Simulation summary

Formula  Symmetry  Case  Functional  Mean lattice thermal conductivity at 600 K by the Boltzmann equation in r2SCAN [W/(m K)]  Lattice thermal conductivity in its worst direction at 600 K by the Boltzmann equation in r2SCAN [W/(m K)]  Ratio of the best direction's lattice thermal conductivity to the worst's at 600 K by the Boltzmann equation in r2SCAN  Mean width of the phonons, as a share of their frequency, at 600 K by the Boltzmann equation in r2SCAN [%]  Share of the lattice thermal conductivity that is tunnelling between modes at 600 K by the Boltzmann equation in r2SCAN [%]
Zn2SiS2  R3m  temperature: 600  Boltzmann equation in r2SCAN  9.23  7.85  1.26  3.33  2.70